DFT results

With r²SCAN+rVV10, we obtain for polar orthorhombic (Pca21) HfO2 with La on 6.25% of the cation sites and compensating vacancies on 1.56% of the O sites (clamped to the polar phase's (111) plane at +1% biaxial strain, in its own lowest orientation, one quasi-random Hf30La2O63 cell) an average Bader charge of La of 2.14 e, an average Bader charge of Hf of 2.73 e and an average Bader charge of O of -1.37 e.
Calculations on cleavage along the (0001) plane of hexagonal zirconium (Zr) (P6_3/mmc) (cut across the 2.58 Å interlayer gap) with r2SCAN (remark: r2SCAN probably overstates the clean faces' magnetism) yield a largest site magnetic moment with the two halves pulled rigidly apart by 1.4 Å of 0.10 μ_B, a largest site magnetic moment with the two halves pulled rigidly apart by 1.9 Å of 0.21 μ_B, a largest site magnetic moment with the two halves pulled rigidly apart by 2.6 Å of 0.29 μ_B, a largest site magnetic moment with the two halves pulled rigidly apart by 3.6 Å of 0.36 μ_B and a maximum local magnetic moment at large rigid separation of 0.40 μ_B.
Calculations on Rh on Zr's site in monoclinic ZrO2 (P21/c) (charge +1, spin 1, about C1 symmetry, nucleus: Zr with 7 O at 2.03 to 2.32 Å, 3.45 Å from the atom with the most spin) with HSE06 (remark: hardly checked against measurements for such a metal; the isotropic part lacks core polarization) yield an axial hyperfine parameter b of ⁹¹Zr (defined by A∥ = a + 2b) of -0.72 MHz.
Calculations on the gas-phase protolysis Rh(EtCp)(chd) + CH3OH → Rh(CH3O)(chd) + EtCpH (EtCpH: 1-ethylcyclopentadiene, chd: 1,3-cyclohexadiene) with transition-state theory with Eckart tunneling on ωB97M-V//ωB97X-D3(BJ) (remark: this method missed its lab check on rates) yield a log10 k at 100 °C (high-pressure limit, k in cm³ molecule⁻¹ s⁻¹) of -33.7, a log10 k at 200 °C (high-pressure limit, k in cm³ molecule⁻¹ s⁻¹) of -29.5, a log10 k at 300 °C (high-pressure limit, k in cm³ molecule⁻¹ s⁻¹) of -26.8 and a log10 k at 400 °C (high-pressure limit, k in cm³ molecule⁻¹ s⁻¹) of -25.0.
With BEEF-vdW on rev-vdW-DF2 geometries, we obtain for an ordered monolayer of the alcohol C4H10O (R-OH → RO* + ½ H2, R = butyl) on pristine Mo(110) (packing density 4.77 molecules/nm², 1 per supercell) (remark: this kind of calculation missed its lab check; such changes were mostly too negative) a ΔΦ of -2.01 eV.
Calculations on Pca2₁ Hf0.5Zr0.5O2 with Y on 6.25% and Ta on 6.25% of the cation sites (biaxially strained (-2%) (001) film, single Hf14Zr14Y2Ta2O64 SQS, coherent polarization reversal, O-crossing path through Pbcm (cation planes traversed)) with LDA (remark: the same calculation in r2SCAN+rVV10 missed its lab check; real films switch at far lower fields) yield a forward-switching intrinsic E_c, from the steepest gradient of the energy–polarization path of 20.5 MV/cm and an ideal coercive field from the steepest point of the switching energy profile, backward of 21.0 MV/cm.
Calculations on threefold-coordinated Ge atom bonded to two Ge and one O, close to the GeO2/Ge(001) interface (0.9 Å into the Ge from interface 1, total charge 0, reaction: Ge• + NH3 → Ge-NH2 + H) with r²SCAN+rVV10 (remark: one path at one site in one model; the bonds that change differ from those named; the released atom ends up bonded, not free; not checked against measurements) yield an initial-state energy relative to the isolated neutral dangling bond and gas-phase NH3 of -1.07 eV, an apparent activation energy relative to the separated neutral dangling bond and gas-phase NH3 of 0.52 eV and an energy of the final state with respect to the neutral dangling bond plus free NH3 of 0.35 eV.
With RPBE//r²SCAN+rVV10, we obtain for the removal of one surface atom as SiCl2(g) on initially bare Si(111), with adatoms and rest atoms (2×2), after adsorbing 7.8 HCl per nm² (1.53 nm² cell) (remark: not checked against measurements; a rebuilt layer, which a real surface needn't reach; an upper bound) a lowest removal energy found among the sites, with any ligands supplied by the surface of 0.40 eV.
With optB88-vdW//rev-vdW-DF2, we obtain for the reaction Mo(N(CH3)2)2* → Mo(N(CH3)2)* + N(CH3)2* on Mo/Si-terminated tetragonal MoSi2(110) (remark: the same calculation in rev-vdW-DF2 missed its lab check) an E_a from the adsorbed reactant of 1.51 eV.
Calculations on a Si dangling bond (backed by three Si, a centre of the Pb family) with added OH near the interface of SiO2 on Si0.75Ge0.25(110) pseudomorphic to Si (1.0 Å from interface 1 on the Si0.75Ge0.25 side) with HSE06 (remark: one site in one model; shallow levels aren't counted; a lower structure may be missing; its depth differs with its charge) yield a stable charge from the valence band maximum to the conduction band minimum of Si0.75Ge0.25 of 0.00 e.
Calculations on the recoil ejection of Al from the surface of aluminum (110) (clean starting surface, added chlorine coverage 4.4 nm⁻²) (out-of-plane outward kick to Al, recoil energy 10.26 eV, surface bonds 7 Al-Al and 2 Al-Cl, 2.12 Å below the highest atom, 0.90 nm² cell, T 0 K, one MD run) with r²SCAN molecular dynamics yield a kinetic energy of Al along the surface normal at t = 6.36 fs of 9.42 eV, a kinetic energy of Al along the surface normal at t = 13.4 fs of 6.27 eV, a kinetic energy of Al along the surface normal at t = 21.08 fs of 3.14 eV, a kinetic energy of Al along the surface normal at t = 34.41 fs of 1.51 eV, a kinetic energy of Al along the surface normal at t = 50.57 fs of 1.19 eV and a kinetic energy of Al along the surface normal at t = 68.32 fs of 1.14 eV.
Calculations on O interstitial near the amorphous HfO2/amorphous Al2O3 interface (in amorphous Al2O3, 1.9 Å from interface 1, coordinated by 1 Al and 2 Hf in charge state +2 and by 2 Al and 1 Hf in charge state -2) with r2SCAN (remark: one site in one model; the defect moves or rebonds away from this site; its depth differs with its charge; the same calculation in HSE06 missed its lab check) yield a Hubbard U of the defect level, U_eff, with q = 0 as the middle charge state of 2.47 eV.
Calculations on the reaction O-H* + HfCl4 → O-HfCl3* + HCl (first ligand exchange) on hydroxylated monoclinic HfO2(-111), with 2.3 terminal OH, 2.3 bridging OH and 2.3 H2O per nm² (1.31 nm² cell) with rev-vdW-DF2//r²SCAN+rVV10 (remark: r2SCAN+rVV10 missed its lab check on barriers; a higher saddle may lie on the way; other bonds change too; the path ends above the lowest product, and the step's own rise may be far lower; the products lie above the transition state; the saddle covers only part of the step; the saddle may be that of another motion) yield a maximum rise in energy from any state to a later one on the full reaction and desorption profile of 1.83 eV.
With LAK on r²SCAN geometries, we obtain for an O atom (neighbours Ga at 1.82 Å (which has 4 O), Ga at 1.89 Å (4 O), In at 2.08 Å (5 O); 3.35 Å from the defect) at an O vacancy holding one H (charge +1; as H on metal; the missing O was bonded to 1 In and 2 Ga; nearest metals Ga at 1.7 Å, Ga at 2.1 Å, In at 2.5 Å, Ga at 3.0 Å and Zn at 3.6 Å) in a-In–Ga–Zn–O with cation ratio In:Ga:Zn = 3:2:1 (remark: such values missed their lab check; a learned potential made the glass) a ¹⁷O quadrupole coupling C_Q (eQV_zz/h) of 4.94 MHz and an asymmetry η_Q of the quadrupole coupling tensor of 0.07.
With LDA on r²SCAN+rVV10 geometries, we obtain for an unsupported 6-cation-layer (001) slab cleaved from ferroelectric o-Hf0.5Zr0.5O2 (Pca21) (polar c axis, layer-by-layer Hf/Zr ordering, NH2⁻ and H⁺ adsorbed on the positive and negative faces respectively, each at 1 per 26 Å²) (remark: not checked against measurements; rough, as the bare film leaves this phase) an E_ads per charge pair put on the faces of the bare film by taking up NH3 (negative if favourable) of -0.845 eV.
Calculations on heavily germanium-doped BP (F-43m, 1.3×10²¹ dopant atoms/cm³ on 3.12% of the boron sites) (neutral dopants in a periodic supercell, undoped r2SCAN lattice parameters) with r2SCAN (remark: the same calculation in HSE06 missed its lab check) yield a Δm*_opt/m*_opt due to SOC (rigid-band undoped host, same electron count) of 0.0 %.
With HISS, we obtain for a V_O–2H complex near the a-HfO2/monolayer WS2 interface (in the amorphous HfO2, 1.1 Å away from interface 1) (remark: one site in one model; a metastable level in HSE06; the passivant doesn't stay bonded at the defect; the same calculation in HSE06 missed its lab check) a thermodynamic charge transition level ε(+3/+2) relative to the valence band maximum of monolayer WS2 of 0.22 eV.
Calculations on NH2O⁻ attack on a SiH2(OH)-GeH3 cluster representing SiGe with Si–Ge bond rupture in aqueous medium (extra explicit waters: 3, etchant: 1 M, mechanism: associative) with ωB97M-V/SMD//B3LYP-D4 (remark: this method missed its lab check) yield a relative Gibbs energy of the pre-reactive complex (25 °C, separated reactants as zero) of -16.4 kJ mol⁻¹, a ΔG_TS1 referenced to the separate reactants (Si–O bond making and H transfer, T = 25 °C) of 14.2 kJ mol⁻¹, a ΔG for forming the first intermediate, an adduct, from the separate reactants at 25 °C of -16.6 kJ mol⁻¹, a G_rel(TS2) at 25 °C (Si–Ge bond rupture, isolated reactants = 0) of -12.3 kJ mol⁻¹, a Gibbs free energy of the second intermediate (bond cleaved, new group on the central atom) relative to the separated reactants at 25 °C of -31.8 kJ mol⁻¹ and a Gibbs free energy of TS3 (H transfer) relative to the separated reactants at 25 °C of -17.4 kJ mol⁻¹.
With PBEsol on HSE06 geometries, we obtain for the complex formed by an aluminum atom occupying a germanium lattice site and an aluminum atom occupying a germanium lattice site (AlGe–AlGe) in tetragonal germania (charge -1, spin 1/2, about Cs symmetry, nucleus: Al with 6 O at 1.84 to 1.97 Å, part of the defect, 1.97 Å from the atom with the most spin) a ²⁷Al quadrupolar coupling constant of -4.37 MHz and a site spin magnetisation (Voronoi-cell integration) of -0.004 electrons.
With PBE0-D3(BJ) on r²SCAN+rVV10 geometries, we obtain for one Ne atom in glassy ZrSiO4 (at one cell's bottleneck, in a ring of 2 Zr, 4 Si and 6 O atoms, centred 1.61 Å from the nearest atom of the undisturbed glass, closest contact Ne to O 2.32 Å) (remark: not checked against measurements; a learned potential made the glass) an activation energy of permeability (peak of the lowest-barrier path across the glass, gas-phase reference) of 1.35 eV and an E_a for diffusion (highest transition state on the easiest route through the glass vs. the most stable site) of 1.42 eV.
With ωB97M-V//ωB97X-D3(BJ), we obtain for gaseous Zr(OMe)4(NHMe2) (name: (dimethylamine)tetramethoxozirconium) (remark: not checked against measurements) a vertical IP of 9.25 eV.
With r2SCAN, we obtain for germanium hopping between interstitial positions in hexagonal tungsten carbide (WC) (P-6m2) a Q_Bader(Ge), lowest-energy state of -0.17 e, a local magnetic moment on Ge in the most stable configuration of 0 μ_B, a defect relaxation volume in the ground state of 15.4 Å3, a nearest germanium-carbon separation in the lowest-energy state of 1.99 Å and a nearest germanium-tungsten separation in the lowest-energy state of 2.28 Å.
Calculations on the Si–H bond of Si(CH3)3–H, a cluster model of hydrogen-rich SiC or SiCO, cleaved by HF2⁻ in water (3 additional explicit water molecules, 1 M etchant, direct pathway without adduct formation) with r²SCAN-D4/SMD//B3LYP-D4 (remark: this method missed its lab check; the change with temperature is unreliable) yield a log10 of the pseudo-first-order Eyring rate constant per bond in s⁻¹ at 80 °C and 1 mol/L etchant of -1.4.
With optB88-vdW//rev-vdW-DF2, we obtain for Cl adsorbed as a single atom on CoAl(110) with Al/Co termination and 13.2 Al per nm² preadsorbed (slab area 0.91 × 10⁻¹⁴ cm² per cell) (remark: the same calculation in rev-vdW-DF2 missed its lab check on clean surfaces; the surface itself rearranges) an adsorption energy E_ads (negative = bound) of -4.10 eV and a ΔΔE_ads vs. clean surface (positive = weaker binding) of -0.35 eV.
Calculations on Ag substituting for Cd at the I2 intrinsic stacking fault on (0001) in hexagonal cadmium selenide (CdSe) (P6_3mc) (charge state -1, relative to its bulk site on the lower-energy side of the polar fault) with r²SCAN (VASP) (remark: not checked against measurements; uncertain by about 0.01 eV from the potential step across the fault) yield an E_site at d = 0.4 Å from the fault center (cation-face side, cubic layer) of 0.011 eV, a site energy at 3.1 Å from the fault center toward the anion face (cubic stacking) of 0.041 eV, a segregation energy in a hexagonally stacked layer 4.0 Å from the fault centre towards the cation face of -0.004 eV and a segregation energy in a hexagonally stacked layer 11.1 Å from the fault centre towards the cation face of 0.000 eV.
With r²SCAN+rVV10//rev-vdW-DF2, we obtain for Al(C2H5)I2 adsorbed on the ZrAl3(110) surface, D0₂₃ structure, Al-terminated (remark: the same calculation in rev-vdW-DF2 missed its lab check on binding energies; some starts fell apart, so it may be short-lived) a ΔG_ads (harmonic approximation, 200 °C, 10 Pa) of -0.87 eV, a ΔG_ads (harmonic approximation, 300 °C, 10 Pa) of -0.59 eV and a ΔG_ads (harmonic approximation, 400 °C, 10 Pa) of -0.31 eV.
Calculations on the reaction O2* → 2 O* on Rh(111) precovered with 9.9 O per nm² (1.01 nm² cell) with harmonic transition-state theory on optB88-vdW//rev-vdW-DF2 (remark: the same calculation in rev-vdW-DF2 missed its lab check on clean surfaces' barriers; the layer rearranges into a higher form than its reference, and a lower one may exist; the search may have missed a lower arrangement of the layer) yield a log10 of the reverse reaction rate per site in s⁻¹ at unit coverages and 300 °C of -5.1.
With TASK, we obtain for interstitial O near the interface of SiO2 with Al0.25Ga0.75N of either polarity (0.5 Å into the amorphous SiO2 from interface 2, the N face, (000-1), of Al0.25Ga0.75N against SiO2, bonded to 1 Ga + 1 Si at charge +2, bonded to 1 Ga + 1 Si at charge -2) (remark: one site in one model; a metastable level in HSE06; includes a wider rearrangement of the stack; an unsure charge correction; its depth differs with its charge; the same calculation in HSE06 missed its lab check) a defect transition level (-1/-2) above E_V of Al0.25Ga0.75N of 0.19 eV.
With PBEsol on HSE06 geometries, we obtain for the complex formed by a silicon atom occupying an aluminum lattice site and a carbon atom occupying an oxygen lattice site (SiAl–CO) in α-aluminum oxide (charge +2, spin 1/2, about C1 symmetry, nucleus: Al with 5 O at 1.84 to 1.98 Å and 1 C at 2.09 Å, 2.09 Å from the atom with the most spin) a ²⁷Al quadrupolar coupling constant of -3.64 MHz and a site spin magnetisation (Voronoi-cell integration) of 0.028 electrons.
Calculations on a C atom (in CH3; bonded to 3 H, and to 2 Cu of the surface) of the adsorbed product of the step AlMe3 → AlMe2* + Me* on pristine Cu(100) (adsorbed at a surface density of 0.99 × 10¹⁴ per cm²) with PBEsol ΔSCF on r²SCAN+rVV10 geometries (remark: not checked against measurements; the product may have lower forms) yield a C 1s CLS (reference: C bonded to 3 H and Al in TMAl gas, WF of the adsorbate-free surface added) of -1.44 eV.
With r2SCAN, we obtain for monoclinic (P21/c) ZrO2 with Ba on 6.25% of the cation sites and compensating vacancies on 3.12% of the O sites (clamped to the polar phase's (001) plane at +2% biaxial strain, in its own lowest orientation, one quasi-random Zr30Ba2O62 cell) (remark: not checked against measurements) an energy relative to the polar orthorhombic Pca2_1 film of -35.8 meV per formula unit.
With rev-vdW-DF2, we obtain for the reaction Al(CH3CH(CH2)CH3)3* → Al(CH3CH(CH2)CH3)2* + CH3CH(CH2)CH3* on Al-terminated RuAl(100) precovered with 1.9 tmm per nm² (1.61 nm² cell, tmm: trimethylenemethane) (remark: this method missed its lab check on clean surfaces' barriers; any barrier to entering the layer is left out) an apparent activation energy relative to the gas-phase reactant of -0.13 eV.